Calculations on MnTi3O7 (space group P-1) with r²SCAN yield a cell volume per atom of 10.7 Å³/atom. Calculations on the (001) surface plane of Mn2 P1 (space group Pnma) with r²SCAN yield an E_vac − E_F of 4.21 eV. Calculations on LiBe2GaSe4 (space group I-4) with r²SCAN yield a clamped-ion permittivity ε_∞ computed with the r2SCAN functional of 5.73. With r2SCAN+rVV10, we obtain for Cd5 O10 P2 (space group P2_1/c) a cell volume per atom of 12.4 Å³/atom. Calculations on Al2 Cr3 Cu1 S8 (space group R3m) with r²SCAN yield a mass per unit volume of 3.59 g/cm3, an energy above the lowest-energy combination of other phases of -4 meV/atom and an E_coh of 4.33 eV/atom. Calculations on Se12 Sn1 Th4 Y2 (space group C2/m) with G0W0 with spin-orbit coupling yield a calculated electronic band gap of 2.96 eV. With r²SCAN, we obtain for the point defect V_{N}^0 in N5 Nb1 Zr4 (space group I4/mmm) (N-rich) a formation enthalpy of 1.79 eV. With r²SCAN, we obtain for Ac2 P1 S1 (space group R-3m) a bulk modulus of 73 GPa.